Within RPBE on r2SCAN+rVV10 geometries, a shorted capacitor of polar (Pca21) ZrO2 (111) between V(111) electrodes (6 cation planes thick, bcc V strained to fit the film, abrupt single-domain model, polarization counted from cubic fluorite) (remark: the same calculation in HSE06 missed its lab check; an electrode reconstructed) is found to have a Schottky barrier for electrons Φ_Bn (P away from the contact) of 0.75 eV, a Φ_n (P pointing toward the interface) of 0.89 eV, a hole barrier Φ_h at the interface with negative bound polarization charge of 3.15 eV and a hole Schottky barrier height with polarization pointing toward the interface of 3.01 eV.
Within optB88-vdW//rev-vdW-DF2, the reaction SiCH3* + H* → CH4* + Si* on Si/Ti-terminated C54-TiSi2(131) (axes a < b < c) (remark: not checked against measurements) is found to have a ΔE of reaction with adsorbates at infinite separation of -0.27 eV.
The N_{O}–N_{O} center in monoclinic zirconia in #14 (charge -1, spin 1/2, on the O site with 4 Zr at a mean 2.21 Å and the O site with 4 Zr at a mean 2.21 Å, about Ci symmetry, nucleus: Zr with 6 O at 2.07 to 2.27 Å and 1 N at 2.27 Å, 2.27 Å from the atom with the most spin, mean of 2 alike) was studied in PBEsol on HSE06 geometries (remark: this charge is never the stable one; the isotropic part lacks core polarization), where its Zr-91 spin-dipolar hyperfine constant A_dip (A∥ = A_iso + 2A_dip) equals -3.18 MHz.
A S_{Ge} center in germanium (Ge) (lowest-energy configuration for each charge state) was studied in DD-r2SCAN, where its one third of the trace of the isotropic elastic dipole tensor, Tr(P)/3, in the +2 charge state with the Fermi energy at the valence-band edge (positive if the defect expands the lattice) equals 2.1 eV.
A W_{i} center in rock-salt lead sulfide was studied in r2SCAN+rVV10 (remark: this charge state isn't settled), where its QTAIM charge of the W atom with the defect in the +6 charge state equals 1.73 e, its QTAIM charge of the W atom with the defect in the +5 charge state equals 1.59 e, its QTAIM charge of the W atom with the defect in the +4 charge state equals 1.43 e, its QTAIM charge of the W atom with the defect in the +3 charge state equals 1.29 e and its QTAIM charge of the W atom with the defect in the +1 charge state equals 1.01 e.
Within rev-vdW-DF2, the band of the Si-H stretch of SiH bonded to two Cl and Ge (one mode per cell) at the reacting site after the step SiH2Cl2(g) → SiHCl2* + H* (at the two atoms of one dimer (bare Si and bare Ge)) on bare Si(001)-2×1 (cell covering 2.4 square nanometres) (remark: not checked against measurements; the product may have lower forms) is found to have an absolute IR intensity A per cell (E-field perpendicular to the surface) of 0.5 km/mol.
Within LAK on r2SCAN geometries, an O atom (bonded to 1 Ga and 2 Zn; 3.84 Å from the defect) at interstitial H (charge +1; as a hydroxyl; nearest metals Zn at 2.3 Å, Zn at 2.4 Å, Zn at 2.5 Å, Ga at 2.8 Å and Zn at 2.8 Å) in amorphous oxide with a metal composition of In:Ga:Zn = 1:3:6 (remark: such values missed their lab check; a learned potential made the glass) is found to have an electric quadrupole coupling constant C_Q of the O-17 nucleus of -4.31 MHz.
Within CCSD(T)//ωB97X-D3(BJ), the gas-phase dissociation SiMe2F(NHSiMe3) → SiMe2F + NHSiMe3 (remark: not checked against measurements) is found to have a BDE(0 K) of 5.21 eV.
Within HSE06 hybrid DFT, Li on Ga's site next to Sn on Ga's site in wurtzite GaN in P63mc (charge 0, spin 1/2, about C1 symmetry, nucleus: N with 4 Ga at 1.95 Å, 2.99 Å from the atom with the most spin) is found to have an atomic p spin population ρ_p (PAW sphere) of 0.035 electrons.
A Bi_{Se} center in ordered Mg0.125Zn0.875Se in #216 (ordered alloy, 16e site, 4 Zn neighbours at a mean 2.47 Å, pure elements as reservoirs) was studied in r2SCAN with HSE06 band edges (remark: not checked against measurements), where its E_form (E_F at midgap) equals 3.24 eV and its stable charge state q at midgap E_F equals 0.00 e.
Within r2SCAN ΔSCF on r2SCAN+rVV10 geometries, a C atom (in a molecule with no bond to the surface; bonded to H and 2 C; one of 3 alike) of intact adsorbed pyridine on α-cristobalite SiO2(101) with 4.9 single silanols per nm² (coverage 0.61 per nm²) (remark: not checked against measurements) is found to have a C 1s XPS binding-energy shift relative to C bonded to H and 2 C in pyridine vapour, averaged over 3 such atoms of -0.02 eV, an initial-state part of the C 1s shift (relative to C bonded to H and 2 C in gaseous pyridine, a mean over 3 such atoms) of 0.63 eV and a final-state (screening) part of the C 1s shift (relative to C bonded to H and 2 C in gaseous pyridine, a mean over 3 such atoms) of -0.65 eV.
The V_{Al}–S_{N} center in aluminum nitride (AlN) (spin-polarized, total moment 3 μB at charge state +1 and 2 μB at charge state 0) was studied in r2SCAN meta-GGA (remark: the spin is unsure; such energies were too low in their lab check), where its vertical luminescence energy for conduction-band electron capture, initial defect charge +1 equals 3.31 eV, its optical ionization energy (vertical) for electron detrapping from charge 0 equals 4.51 eV, its vertical emission energy for radiative capture of a hole by the defect in charge state 0 equals 0.39 eV and its vertical valence-band-to-defect transition energy, initial charge +1 equals 1.60 eV.
Within HSE06 hybrid DFT, the Mg_{Zn}–Li_{Zn} center in IGZO (InGaZnO4) in #10 (Ga and Zn ordered in rows, charge 0, spin 1/2, about C1 symmetry, nucleus: Ga with 5 O at 1.87 to 2.11 Å, 1.91 Å from the atom with the most spin) (remark: the isotropic part lacks core polarization) is found to have a ⁶⁹Ga A-tensor eigenvalue of least magnitude of -80.1 MHz, a middle principal value of A(⁶⁹Ga) by magnitude of -81.7 MHz and a largest-magnitude principal value of the ⁶⁹Ga hyperfine tensor of -84.3 MHz.
The reaction GaCl3(g) → GaCl2* + Cl* (dissociative adsorption; GaCl2 goes to the Sb atom and Cl to the In atom) at two bonded surface atoms (bare In and bare Sb) on bare InSb(110) (cell cross-section 1.80 nm² parallel to the surface) was studied in rev-vdW-DF2//r2SCAN+rVV10 (remark: r2SCAN+rVV10 missed its lab check on barriers), where its forward reaction barrier from the adsorbed state equals 0.79 eV, its E_TS relative to separated reactants equals -1.08 eV and its reverse barrier equals 0.42 eV.
Within ωB97M-V//ωB97X-D3(BJ), the gas-phase oxidative addition Ir(Me-amd)(CO)2 + SiH2Cl2 → Ir(Me-amd)(SiH2Cl)Cl(CO)2 (Me-amd: N,N'-dimethylacetamidinate) is found to have an Eckart tunneling coefficient of the highest-lying transition state at 100 °C of 1, an Eckart tunneling coefficient of the highest-lying transition state at 200 °C of 1, an Eckart tunneling coefficient of the highest-lying transition state at 300 °C of 1 and an Eckart tunneling coefficient of the highest-lying transition state at 400 °C of 1.
Within rev-vdW-DF2, an ordered monolayer of the alcohol C10H5F17O (R-OH → RO* + ½ H2, R = 1H,1H,2H,2H-perfluorodecyl) on (111) face of bare iridium (grafting density 3.14 molecules/nm², 2 per simulation cell) is found to have a number of gauche torsions along the tails, N_g of 0 per cell, an average number of bonds to the surface of 1.5 per molecule and an avg. bond length, adsorbate O to substrate Ir of 2.11 Å.